First-principles data

GGA-PBEsol gives MgScAu2Si2 in Amm2 a N(E) within ~0.4 eV of EF of 0.303 states/eV per atom.